DFT results

r²SCAN gives HfAgZn11 in C2/m (remark: metallic, and in good metals electrons carry most of the heat) a B/G ratio of 1.88, a longitudinal wave velocity of 4.64 km s⁻¹, a sound velocity v_T (shear mode) of 2.59 km s⁻¹, a v_m of 2.88 km s⁻¹, a Debye temperature (Θ_D) of 349 K and a lower limit of lattice thermal conductivity of 0.90 W/m·K.
r²SCAN predicts that MoCrNiRu in Pmmm (remark: metallic, and in good metals electrons carry most of the heat) has a B/G ratio of 1.96, a longitudinal wave velocity of 6.33 km s⁻¹, a sound velocity v_T (shear mode) of 3.49 km s⁻¹, a v_m of 3.89 km s⁻¹, a Debye temperature (Θ_D) of 493 K and a lower limit of lattice thermal conductivity of 1.3 W/m·K.
r²SCAN gives Hf2NiSb in P21/m (remark: metallic, and in good metals electrons carry most of the heat) a B/G ratio of 2.03, a longitudinal wave velocity of 4.39 km s⁻¹, a sound velocity v_T (shear mode) of 2.40 km s⁻¹, a v_m of 2.67 km s⁻¹, a Debye temperature (Θ_D) of 297 K and a lower limit of lattice thermal conductivity of 0.71 W/m·K.
r²SCAN predicts that YMg4S5 in I4/mmm (remark: metallic, and in good metals electrons carry most of the heat) has a B/G ratio of 1.78, a longitudinal wave velocity of 6.70 km s⁻¹, a sound velocity v_T (shear mode) of 3.79 km s⁻¹, a v_m of 4.22 km s⁻¹, a Debye temperature (Θ_D) of 474 K and a lower limit of lattice thermal conductivity of 1.1 W/m·K.